Relaxed structures from a DFT study of these cases:
- an O vacancy with added NH near the interface of SiO2 on the polar faces of 4H-SiC
- an O vacancy near the interface of SiO2 on the polar faces of 4H-SiC

They can include metastable forms and reference structures, such as a clean host or a free molecule. Learned potentials proposed many of the starting structures, and made any amorphous part.

A periodic cell (C91H9NO62Si120, charge +1, net moment 1 μB), relaxed in r2SCAN:
283
Lattice="11.0972 0 0 -0.4268 11.089 0 -0.8096 0.6209 25.9901" pbc="T T T"
C 4.061 4.622 0.506
C 4.932 1.621 0.644
C 3.171 7.612 0.626
C 7.962 1.029 0.729
C 0.968 5.285 0.718
C 6.16 6.849 0.699
C 8.279 9.013 0.701
C 10.851 0.097 0.759
C 1.886 2.369 0.756
C 10.013 3.036 0.781
C 7.031 3.875 0.775
C 9.186 6.05 0.806
C 0.185 8.276 0.8
C 5.303 9.802 0.78
C 2.318 10.548 0.754
Si 3.625 2.886 1.231
Si 2.755 5.843 1.168
Si 6.592 2.161 1.344
Si 5.736 5.118 1.292
Si 4.877 8.073 1.33
Si 1.898 8.808 1.34
Si 7.032 10.309 1.264
Si 1.459 0.648 1.375
Si 0.602 3.564 1.38
Si 8.736 4.301 1.387
Si -0.225 6.578 1.435
Si 7.852 7.312 1.351
Si 9.983 9.488 1.375
Si 4.032 11.031 1.357
Si 9.633 1.351 1.491
C 2.75 5.828 3.125
C 6.595 2.135 3.233
C 3.62 2.883 3.162
C 5.729 5.096 3.194
C 7.878 7.303 3.233
C 4.879 8.056 3.216
C 1.906 8.791 3.23
C 7.035 10.296 3.188
C 4.035 11.021 3.239
C 1.469 0.654 3.258
C 9.602 1.373 3.328
C 0.619 3.594 3.26
C 8.736 4.341 3.261
C -0.221 6.556 3.286
C 10.002 9.506 3.258
Si 5.308 3.372 3.842
Si 2.34 4.111 3.821
Si 4.448 6.327 3.824
Si 6.59 8.558 3.836
Si 6.17 0.414 3.86
Si 3.184 1.164 3.856
Si 0.21 1.881 3.92
Si 8.297 2.618 3.889
Si 10.444 4.829 3.891
Si 7.437 5.579 3.855
Si 1.498 7.059 3.852
Si 9.581 7.792 3.89
Si 3.606 9.293 3.865
Si 0.619 10.013 3.88
Si 8.725 10.737 3.897
C 5.313 3.364 5.744
C 2.343 4.109 5.735
C 7.442 5.579 5.748
C 4.454 6.326 5.729
C 1.494 7.057 5.748
C 6.591 8.549 5.737
C 6.171 0.4 5.754
C 3.185 1.156 5.76
C 0.201 1.882 5.795
C 8.297 2.615 5.771
C 10.443 4.833 5.771
C 9.585 7.791 5.772
C 3.608 9.287 5.761
C 0.623 10.014 5.776
C 8.725 10.739 5.779
Si 1.483 0.652 6.407
Si 9.58 1.379 6.391
Si 6.587 2.12 6.382
Si 3.614 2.875 6.39
Si 0.64 3.612 6.386
Si 8.729 4.344 6.378
Si 5.731 5.093 6.366
Si 2.763 5.826 6.387
Si -0.215 6.561 6.377
Si 7.866 7.31 6.368
Si 4.886 8.049 6.375
Si 1.909 8.781 6.393
Si 10.012 9.515 6.403
Si 7.017 10.261 6.399
Si 4.038 11.009 6.394
C 5.726 5.096 8.25
C 7.862 7.317 8.244
C 1.478 0.657 8.296
C 9.576 1.377 8.264
C 6.581 2.112 8.265
C 3.613 2.871 8.29
C 0.644 3.614 8.266
C 8.73 4.343 8.256
C 2.759 5.827 8.286
C -0.213 6.566 8.254
C 4.887 8.048 8.27
C 1.906 8.781 8.283
C 10.011 9.521 8.287
C 7.014 10.265 8.291
C 4.034 11.006 8.291
Si 9.164 6.098 8.84
Si 7.875 0.901 8.927
Si 4.884 1.636 8.949
Si 1.911 2.385 8.936
Si 10.04 3.091 8.864
Si 6.993 3.841 8.85
Si 4.035 4.592 8.929
Si 1.055 5.331 8.924
Si 6.165 6.814 8.901
Si 3.19 7.55 8.927
Si 0.198 8.285 8.912
Si 8.297 9.03 8.915
Si 5.31 9.767 8.93
Si 2.33 10.506 8.922
Si -0.663 11.25 8.918
C 10.052 3.08 10.726
C 6.983 3.832 10.701
C 9.161 6.105 10.688
C 7.878 0.907 10.836
C 1.907 2.395 10.841
C 4.037 4.595 10.836
C 1.051 5.329 10.834
C 6.165 6.813 10.797
C 3.192 7.553 10.832
C 0.19 8.28 10.801
C 8.293 9.03 10.808
C 5.309 9.767 10.832
C 2.321 10.508 10.806
C -0.671 11.26 10.809
C 4.879 1.636 10.876
Si 8.727 4.343 11.123
Si 1.467 0.661 11.423
Si 5.768 5.078 11.412
Si -0.261 6.548 11.42
Si 7.878 7.286 11.411
Si 1.891 8.785 11.434
Si 10.008 9.529 11.416
Si 9.583 1.412 11.474
Si 6.605 2.148 11.474
Si 3.6 2.888 11.519
Si 0.603 3.61 11.479
Si 2.763 5.831 11.477
Si 4.9 8.046 11.482
Si 7.017 10.266 11.46
Si 4.014 10.982 11.484
C 8.742 4.321 12.846
C 1.469 0.66 13.278
C 5.816 5.059 13.29
C -0.287 6.519 13.322
C 7.899 7.254 13.306
C 1.87 8.777 13.306
C 10.012 9.543 13.283
C 7.02 10.264 13.344
C 9.585 1.437 13.449
C 6.625 2.156 13.404
C 0.567 3.612 13.431
C 2.785 5.844 13.382
C 4.919 8.036 13.422
C 4.004 10.957 13.383
C 3.583 2.904 13.482
Si 7.635 5.422 13.826
Si 8.354 2.865 13.909
Si 10.193 4.779 13.88
Si 1.418 7.057 13.924
Si 9.592 7.802 13.877
Si 0.611 10.028 13.907
Si 6.15 0.405 13.995
Si 3.155 1.129 13.962
Si 0.224 1.861 14.015
Si 5.351 3.389 13.997
Si 4.558 6.28 13.954
Si 6.659 8.516 13.993
Si 3.549 9.195 14.037
Si 8.724 10.763 13.954
Si 2.247 4.184 14.074
C 8.717 4.394 15.173
H 1.263 7.136 15.372
O 9.537 7.942 15.506
O 2.961 0.983 15.6
O 5.519 3.613 15.623
O 4.805 6.147 15.582
O 6.988 8.546 15.622
O 0.657 10.197 15.553
O 8.723 10.512 15.585
O 0.443 1.652 15.673
O 1.995 4.481 15.687
O 3.317 8.946 15.659
N 5.399 11.459 15.665
H 4.42 11.205 15.771
Si 1.528 0.524 16.246
Si 8.482 9 16.163
H 8.695 4.436 16.259
Si 5.192 4.895 16.558
H 10.448 1.781 17.147
Si 2.408 5.13 17.129
O 2.484 6.749 17.119
Si 3.103 8.254 17.135
Si 6.271 0.757 17.245
O 7.516 1.782 17.285
O 3.882 4.546 17.436
O 6.276 5.255 17.694
O 8.75 8.956 17.729
O 4.579 8.243 17.779
O 1.237 11.496 17.843
O 4.95 1.46 17.895
O 10.059 1.551 18.002
O 6.184 10.439 18.003
O 2.106 9.104 18.087
Si 8.636 2.167 18.398
O 1.502 4.586 18.353
O 8.731 3.789 18.53
O 8.961 6.487 18.712
Si 5.606 9.087 18.69
Si 8.393 7.986 18.969
Si 1.485 10.319 18.964
O 6.781 8.052 19.095
Si 4.559 2.232 19.264
O 2.987 2.6 19.321
Si 5.885 5.059 19.301
O 5.466 3.519 19.529
Si 8.71 5.088 19.502
Si 1.878 3.706 19.681
H 4.845 5.983 19.742
O 0.063 10.011 19.654
O 8.148 1.471 19.779
O 4.835 9.559 20.014
O 0.522 3.001 20.221
O 7.241 5.25 20.163
O 2.497 10.666 20.201
O 9.052 8.588 20.301
O 4.93 1.187 20.433
O 9.806 4.88 20.664
Si 4.043 10.758 20.728
Si 10.092 9.702 20.827
O 2.429 4.659 20.901
Si 8.66 1.173 21.28
Si -0.523 3.608 21.315
O 9.255 11.001 21.308
O 9.506 2.485 21.741
O 1.048 6.709 21.764
O -0.228 9.045 22.092
O 7.347 0.914 22.216
Si 1.642 5.257 22.191
O 4.519 10.617 22.275
O 0.401 4.228 22.52
Si 0.189 7.649 22.762
Si 5.623 11.507 23.079
O 9.958 6.805 23.205
O 2.524 5.521 23.526
O 5.224 1.562 23.838
O 8.83 4.454 24.101
O 1.131 7.917 24.061
O 4.101 3.693 24.223
O 9.765 2.02 24.319
O 5.086 5.976 24.317
O 3.935 8.166 24.271
O 6.681 8.236 24.28
O 2.396 10.107 24.338
O 8.717 10.356 24.334
O 6.171 10.654 24.33
O 0.002 11.225 24.331
O 2.619 1.575 24.367
Si 9.588 5.872 24.461
Si 3.679 5.17 24.605
Si 4.073 2.196 24.744
Si 5.323 7.501 24.816
Si 2.441 8.55 24.763
Si 7.321 9.659 24.835
Si 1.502 11.308 24.898
Si 9.635 11.612 24.881
Si 8.798 3.112 25.04
O 7.445 2.131 25.327
O -0.099 5.665 25.287
O 8.551 6.757 25.359
H 0.995 3.002 25.65
H 6.253 4.483 25.67
H -0.643 8.849 25.695
H 4.461 10.432 25.677

A periodic cell (C91H9NO62Si120, charge +2), relaxed in r2SCAN:
283
Lattice="11.0972 0 0 -0.4268 11.089 0 -0.8096 0.6209 25.9901" pbc="T T T"
C 4.06 4.631 0.492
C 4.928 1.631 0.635
C 3.173 7.624 0.614
C 10.85 0.107 0.749
C 7.961 1.039 0.713
C 1.884 2.381 0.744
C 0.967 5.294 0.703
C 6.161 6.86 0.687
C 8.28 9.021 0.694
C 2.317 10.558 0.743
C 10.011 3.046 0.768
C 7.03 3.885 0.762
C 9.186 6.058 0.794
C 0.186 8.286 0.788
C 5.301 9.813 0.77
Si 3.623 2.898 1.22
Si 2.755 5.856 1.154
Si 6.588 2.172 1.331
Si 5.735 5.129 1.279
Si 7.85 7.324 1.343
Si 4.877 8.084 1.319
Si 1.898 8.82 1.328
Si 7.03 10.319 1.252
Si 4.03 11.042 1.347
Si 1.457 0.659 1.363
Si 0.599 3.574 1.369
Si 8.733 4.31 1.376
Si -0.225 6.591 1.425
Si 9.982 9.499 1.366
Si 9.632 1.361 1.48
C 2.75 5.84 3.111
C 1.469 0.666 3.246
C 6.596 2.146 3.22
C 3.62 2.895 3.15
C 0.619 3.607 3.248
C 8.736 4.353 3.249
C 5.729 5.108 3.182
C 7.879 7.314 3.223
C 4.88 8.068 3.204
C 1.907 8.803 3.219
C 10.003 9.518 3.248
C 7.036 10.308 3.176
C 4.035 11.033 3.228
C 9.603 1.385 3.316
C -0.22 6.568 3.275
Si 6.169 0.427 3.848
Si 3.184 1.178 3.844
Si 5.308 3.385 3.829
Si 2.34 4.125 3.809
Si 7.436 5.591 3.844
Si 4.448 6.34 3.811
Si 1.499 7.073 3.84
Si 6.59 8.571 3.825
Si 0.21 1.894 3.908
Si 8.297 2.63 3.877
Si 10.444 4.841 3.88
Si 9.581 7.805 3.88
Si 3.607 9.306 3.853
Si 0.621 10.027 3.869
Si 8.726 10.75 3.886
C 6.173 0.414 5.742
C 3.187 1.171 5.748
C 5.315 3.378 5.731
C 2.345 4.124 5.723
C 7.444 5.593 5.736
C 4.455 6.341 5.716
C 1.496 7.072 5.736
C 6.593 8.563 5.724
C 3.61 9.301 5.748
C 0.204 1.896 5.783
C 8.3 2.63 5.758
C 10.446 4.848 5.759
C 9.588 7.805 5.761
C 0.626 10.028 5.764
C 8.728 10.753 5.768
Si 1.487 0.666 6.395
Si 9.584 1.393 6.378
Si 6.59 2.135 6.369
Si 3.616 2.89 6.378
Si 0.644 3.626 6.374
Si 8.732 4.358 6.364
Si 5.733 5.107 6.353
Si 2.766 5.84 6.375
Si -0.211 6.575 6.365
Si 7.869 7.324 6.356
Si 4.888 8.063 6.363
Si 1.912 8.794 6.381
Si 10.016 9.53 6.392
Si 7.02 10.275 6.386
Si 4.041 11.023 6.381
C 8.734 4.361 8.242
C 5.727 5.116 8.236
C -0.209 6.584 8.243
C 7.863 7.334 8.232
C 1.481 0.674 8.285
C 9.58 1.394 8.251
C 6.583 2.13 8.251
C 3.615 2.889 8.277
C 0.647 3.631 8.254
C 2.762 5.844 8.274
C 4.889 8.065 8.259
C 1.91 8.798 8.271
C 10.015 9.538 8.276
C 7.017 10.281 8.277
C 4.037 11.023 8.277
Si 6.997 3.861 8.833
Si 9.168 6.117 8.828
Si 7.879 0.919 8.911
Si 4.886 1.653 8.934
Si 1.915 2.401 8.925
Si 10.044 3.108 8.851
Si 4.038 4.609 8.918
Si 1.058 5.347 8.912
Si 6.168 6.832 8.89
Si 3.194 7.566 8.917
Si 0.204 8.301 8.902
Si 8.303 9.046 8.9
Si 5.313 9.783 8.916
Si 2.335 10.52 8.91
Si -0.658 11.267 8.908
C 10.053 3.1 10.713
C 6.985 3.86 10.68
C 9.162 6.129 10.677
C 7.881 0.929 10.816
C 1.909 2.415 10.83
C 4.04 4.614 10.825
C 1.054 5.347 10.82
C 6.167 6.836 10.789
C 3.195 7.573 10.824
C 0.197 8.299 10.793
C 8.301 9.046 10.793
C 5.311 9.789 10.817
C 2.322 10.527 10.795
C -0.666 11.28 10.8
C 4.88 1.656 10.858
Si 8.727 4.366 11.109
Si 1.474 0.684 11.42
Si 6.605 2.178 11.445
Si 5.769 5.1 11.402
Si -0.257 6.567 11.406
Si 7.878 7.309 11.403
Si 1.897 8.808 11.432
Si 10.014 9.55 11.406
Si 7.022 10.288 11.436
Si 9.585 1.433 11.46
Si 3.602 2.907 11.508
Si 0.604 3.629 11.466
Si 2.765 5.851 11.466
Si 4.901 8.071 11.475
Si 4.018 11.005 11.471
C 8.745 4.346 12.832
C 1.48 0.681 13.275
C 5.818 5.085 13.283
C -0.281 6.534 13.305
C 7.902 7.278 13.306
C 1.881 8.799 13.308
C 10.022 9.559 13.274
C 7.035 10.28 13.312
C 9.587 1.457 13.433
C 6.625 2.197 13.354
C 0.568 3.629 13.413
C 2.788 5.863 13.371
C 4.924 8.063 13.421
C 3.997 10.976 13.371
C 3.587 2.924 13.469
Si 7.635 5.441 13.82
Si 8.349 2.885 13.888
Si 10.196 4.797 13.868
Si 4.556 6.306 13.944
Si 1.422 7.077 13.912
Si 9.603 7.816 13.857
Si 0.622 10.054 13.905
Si 8.73 10.786 13.941
Si 6.164 0.45 13.966
Si 3.173 1.153 13.981
Si 0.227 1.881 14.01
Si 5.351 3.413 13.979
Si 6.662 8.551 13.976
Si 2.247 4.199 14.056
Si 3.561 9.229 14.056
C 8.715 4.407 15.162
H 1.252 7.153 15.357
O 9.554 7.931 15.494
N 5.99 0.406 15.58
O 2.954 1.039 15.61
O 5.505 3.628 15.614
O 4.795 6.174 15.573
O 6.996 8.621 15.633
O 0.675 10.221 15.55
O 8.769 10.518 15.573
O 0.424 1.668 15.668
O 1.977 4.48 15.666
O 3.349 8.929 15.679
Si 8.54 9.01 16.147
Si 1.528 0.558 16.244
H 8.695 4.445 16.249
Si 5.169 4.917 16.543
H 6.215 9.879 16.761
Si 6.115 0.88 17.111
H 10.339 1.762 17.101
Si 2.372 5.127 17.11
O 2.417 6.744 17.098
Si 3.039 8.238 17.132
O 7.343 1.858 17.424
O 3.856 4.568 17.418
O 6.255 5.29 17.676
O 8.732 8.956 17.723
O 6.085 10.26 17.674
O 1.645 0.429 17.844
O 9.929 1.491 17.933
O 4.48 8.151 17.883
O 4.824 1.331 17.96
O 2.048 9.106 18.065
O 1.455 4.593 18.328
Si 8.568 2.165 18.437
O 8.732 3.778 18.578
O 8.946 6.486 18.731
Si 5.551 8.998 18.702
Si 8.397 7.988 18.974
Si 1.465 10.333 18.952
O 6.772 8.044 19.091
Si 4.486 2.243 19.272
O 2.924 2.621 19.29
Si 5.857 5.053 19.273
O 5.45 3.5 19.425
Si 8.684 5.089 19.531
Si 1.819 3.726 19.664
H 4.805 5.952 19.738
O 0.052 10.043 19.664
O 8.131 1.426 19.81
O 4.973 9.798 19.929
O 0.461 3.027 20.205
O 7.199 5.246 20.156
O 2.518 10.631 20.174
O 9.034 8.621 20.297
O 4.827 1.293 20.526
O 9.763 4.907 20.71
Si 4.032 10.83 20.738
Si 10.089 9.719 20.84
O 2.398 4.663 20.88
Si 8.652 1.169 21.314
Si -0.556 3.626 21.331
O 9.261 11.011 21.349
O 9.475 2.5 21.752
O 1.041 6.711 21.758
O -0.226 9.047 22.087
O 7.336 0.909 22.238
Si 1.631 5.258 22.185
O 4.524 10.598 22.262
O 0.391 4.23 22.524
Si 0.19 7.653 22.759
Si 5.613 11.496 23.091
O 9.954 6.815 23.198
O 2.525 5.519 23.51
O 5.202 1.545 23.837
O 8.827 4.462 24.089
O 1.137 7.922 24.053
O 4.113 3.699 24.212
O 9.763 2.027 24.309
O 5.085 5.985 24.303
O 3.94 8.18 24.259
O 6.688 8.235 24.268
O 2.396 10.12 24.324
O 8.71 10.366 24.324
O 6.157 10.644 24.339
O -0.002 11.227 24.32
O 2.604 1.593 24.359
Si 9.584 5.879 24.45
Si 3.681 5.175 24.591
Si 4.062 2.204 24.737
Si 5.325 7.51 24.803
Si 2.445 8.563 24.751
Si 7.323 9.658 24.829
Si 1.497 11.318 24.886
Si 9.633 11.618 24.87
Si 8.795 3.119 25.027
O 7.44 2.137 25.313
O -0.102 5.68 25.277
O 8.551 6.765 25.352
H 0.993 3.013 25.638
H 6.253 4.493 25.657
H -0.643 8.859 25.682
H 4.458 10.443 25.668

A periodic cell (C91H9NO62Si120, charge +2), relaxed in r2SCAN:
283
Lattice="11.0972 0 0 -0.4268 11.089 0 -0.8096 0.6209 25.9901" pbc="T T T"
C 4.054 4.628 0.495
C 4.926 1.628 0.633
C 3.167 7.619 0.614
C 10.847 0.104 0.747
C 7.959 1.036 0.712
C 1.88 2.377 0.744
C 0.96 5.289 0.7
C 6.157 6.856 0.687
C 8.276 9.02 0.69
C 2.313 10.556 0.742
C 10.007 3.041 0.768
C 7.024 3.881 0.763
C 9.184 6.053 0.787
C 0.182 8.283 0.788
C 5.298 9.809 0.767
Si 3.619 2.895 1.219
Si 2.75 5.855 1.157
Si 6.582 2.168 1.333
Si 5.729 5.126 1.28
Si 7.844 7.325 1.341
Si 4.871 8.081 1.318
Si 1.895 8.818 1.328
Si 7.025 10.317 1.251
Si 4.026 11.039 1.345
Si 1.453 0.655 1.363
Si 0.593 3.569 1.37
Si 8.728 4.305 1.375
Si -0.23 6.592 1.427
Si 9.976 9.498 1.364
Si 9.628 1.357 1.48
C 2.744 5.834 3.114
C 1.464 0.661 3.247
C 6.591 2.14 3.221
C 3.615 2.889 3.152
C 0.614 3.6 3.249
C 8.731 4.347 3.249
C 5.724 5.101 3.184
C 7.875 7.308 3.222
C 4.875 8.062 3.205
C 1.901 8.797 3.22
C 9.998 9.512 3.247
C 7.032 10.303 3.176
C 4.031 11.027 3.228
C 9.598 1.379 3.318
C -0.225 6.562 3.275
Si 3.179 1.171 3.846
Si 5.302 3.379 3.832
Si 2.335 4.118 3.811
Si 7.431 5.585 3.846
Si 4.442 6.334 3.814
Si 1.494 7.068 3.843
Si 6.584 8.566 3.826
Si 6.164 0.42 3.851
Si 0.204 1.888 3.91
Si 8.292 2.624 3.879
Si 10.438 4.835 3.881
Si 9.575 7.801 3.882
Si 3.601 9.301 3.856
Si 0.615 10.021 3.871
Si 8.72 10.745 3.888
C 6.167 0.406 5.745
C 5.309 3.369 5.734
C 2.339 4.114 5.726
C 7.438 5.585 5.738
C 4.449 6.332 5.719
C 1.49 7.063 5.739
C 6.587 8.555 5.726
C 3.181 1.162 5.75
C 0.197 1.887 5.786
C 8.293 2.621 5.761
C 10.439 4.839 5.761
C 9.582 7.797 5.763
C 3.604 9.293 5.751
C 0.619 10.02 5.766
C 8.721 10.744 5.77
Si 1.48 0.657 6.398
Si 9.577 1.385 6.382
Si 6.584 2.125 6.374
Si 3.61 2.88 6.382
Si 0.636 3.617 6.378
Si 8.725 4.349 6.369
Si 5.727 5.097 6.357
Si 2.76 5.831 6.378
Si -0.218 6.566 6.369
Si 7.863 7.315 6.36
Si 4.882 8.054 6.367
Si 1.905 8.786 6.385
Si 10.01 9.521 6.395
Si 7.014 10.266 6.391
Si 4.035 11.014 6.386
C 8.726 4.348 8.247
C 5.721 5.102 8.241
C -0.216 6.572 8.245
C 7.857 7.323 8.235
C 1.474 0.663 8.287
C 9.572 1.383 8.257
C 6.577 2.117 8.257
C 3.609 2.877 8.282
C 0.64 3.62 8.259
C 2.755 5.833 8.277
C 4.883 8.054 8.261
C 1.902 8.787 8.275
C 10.007 9.527 8.279
C 7.01 10.27 8.282
C 4.03 11.012 8.283
Si 6.99 3.845 8.843
Si 9.161 6.104 8.832
Si 7.872 0.906 8.921
Si 4.88 1.641 8.944
Si 1.908 2.39 8.93
Si 10.037 3.096 8.858
Si 4.031 4.597 8.923
Si 1.052 5.336 8.918
Si 6.162 6.819 8.894
Si 3.187 7.554 8.921
Si 0.196 8.289 8.905
Si 8.294 9.034 8.908
Si 5.307 9.771 8.924
Si 2.328 10.511 8.915
Si -0.666 11.255 8.912
C 10.049 3.085 10.722
C 6.978 3.838 10.693
C 9.157 6.112 10.68
C 7.874 0.913 10.828
C 1.903 2.402 10.834
C 4.033 4.601 10.828
C 1.048 5.335 10.827
C 6.161 6.819 10.789
C 3.188 7.559 10.825
C 0.186 8.286 10.793
C 8.289 9.035 10.8
C 5.304 9.773 10.824
C 2.317 10.513 10.798
C -0.676 11.266 10.801
C 4.875 1.642 10.869
Si 8.719 4.353 11.117
Si 1.462 0.669 11.42
Si 5.762 5.085 11.408
Si -0.267 6.555 11.417
Si 7.872 7.294 11.407
Si 1.885 8.792 11.43
Si 10.002 9.536 11.412
Si 9.578 1.419 11.473
Si 6.599 2.155 11.471
Si 3.595 2.896 11.518
Si 0.598 3.618 11.478
Si 2.758 5.838 11.475
Si 4.894 8.053 11.479
Si 7.011 10.274 11.456
Si 4.009 10.989 11.48
C 8.743 4.321 12.84
C 1.466 0.665 13.271
C 5.816 5.061 13.283
C -0.29 6.523 13.316
C 7.897 7.257 13.298
C 1.867 8.781 13.3
C 10.009 9.547 13.276
C 7.018 10.268 13.337
C 9.582 1.441 13.443
C 6.622 2.161 13.398
C 0.565 3.617 13.424
C 2.783 5.849 13.376
C 4.917 8.04 13.415
C 4 10.96 13.377
C 3.58 2.909 13.477
Si 7.631 5.427 13.824
Si 8.349 2.871 13.909
Si 10.19 4.786 13.879
Si 1.414 7.063 13.924
Si 9.588 7.808 13.876
Si 0.606 10.035 13.906
Si 6.144 0.411 13.995
Si 3.151 1.135 13.962
Si 0.221 1.867 14.015
Si 5.347 3.395 13.997
Si 4.554 6.286 13.954
Si 6.655 8.521 13.992
Si 3.544 9.2 14.036
Si 8.719 10.768 13.953
Si 2.242 4.191 14.075
C 8.711 4.402 15.168
H 1.257 7.142 15.371
O 9.532 7.948 15.501
O 0.652 10.204 15.548
O 2.957 0.987 15.596
O 5.52 3.62 15.618
O 4.807 6.151 15.576
O 6.985 8.551 15.616
O 8.719 10.516 15.581
N 5.823 0.375 15.661
O 0.442 1.66 15.667
O 1.984 4.489 15.682
O 3.312 8.95 15.653
H 4.426 11.179 15.774
Si 1.524 0.531 16.247
Si 8.478 9.006 16.165
H 8.688 4.445 16.254
Si 5.189 4.901 16.56
Si 2.401 5.137 17.129
O 2.48 6.754 17.109
Si 3.098 8.259 17.135
Si 6.27 0.764 17.245
H 10.456 1.807 17.16
O 7.516 1.788 17.274
O 3.874 4.549 17.426
O 6.271 5.261 17.693
O 8.746 8.963 17.727
O 4.576 8.249 17.771
O 1.233 11.504 17.84
O 4.949 1.469 17.892
O 10.056 1.556 18.003
O 6.18 10.442 17.994
O 2.1 9.112 18.08
O 1.495 4.59 18.349
Si 8.631 2.176 18.392
O 8.727 3.798 18.517
O 8.957 6.495 18.703
Si 5.602 9.091 18.686
Si 8.388 7.991 18.968
Si 1.479 10.325 18.962
O 6.776 8.057 19.09
Si 4.556 2.239 19.262
O 2.983 2.605 19.314
Si 5.882 5.066 19.302
O 5.461 3.526 19.528
Si 8.707 5.095 19.494
O 0.054 10.017 19.644
Si 1.873 3.708 19.677
H 4.841 5.991 19.741
O 8.137 1.481 19.771
O 4.828 9.566 20.006
O 0.519 3.002 20.22
O 7.241 5.256 20.16
O 2.489 10.67 20.199
O 9.045 8.594 20.3
O 4.924 1.191 20.43
O 9.806 4.886 20.653
Si 4.035 10.763 20.722
Si 10.085 9.712 20.819
O 2.424 4.664 20.896
Si 8.653 1.182 21.271
Si -0.529 3.614 21.307
O 9.248 11.011 21.3
O 9.497 2.494 21.736
O 1.045 6.719 21.755
O -0.232 9.059 22.085
O 7.342 0.921 22.211
Si 1.634 5.264 22.18
O 4.512 10.619 22.27
O 0.391 4.239 22.516
Si 0.185 7.662 22.746
Si 5.617 11.511 23.066
O 9.952 6.816 23.192
O 2.514 5.53 23.52
O 5.221 1.564 23.834
O 8.82 4.463 24.092
O 1.123 7.926 24.052
O 4.099 3.7 24.214
O 9.758 2.025 24.309
O 5.083 5.981 24.308
O 3.933 8.173 24.261
O 6.683 8.236 24.273
O 2.396 10.116 24.329
O 8.715 10.359 24.324
O 6.165 10.658 24.321
O -0.002 11.23 24.32
O 2.61 1.587 24.357
Si 9.581 5.879 24.438
Si 3.673 5.177 24.588
Si 4.068 2.202 24.729
Si 2.437 8.557 24.745
Si 5.32 7.508 24.8
Si 7.317 9.664 24.819
Si 1.498 11.316 24.882
Si 9.631 11.616 24.864
Si 8.792 3.117 25.024
O 7.437 2.135 25.317
O -0.11 5.684 25.279
O 8.553 6.766 25.351
H 0.989 3.01 25.638
H 6.246 4.488 25.658
H -0.646 8.855 25.682
H 4.457 10.439 25.664
